Simulation summary

Crystal	Case	Functional	Remark	Mixing enthalpy at 0 K relative to 0.937 rock-salt CaO + 0.063 rock-salt MgO [meV per formula unit]
Mg-doped rock-salt CaO (1 Mg replacing Ca in 16 formula units)	at zero stress	GGA-PBEsol	not checked against measurements	41.0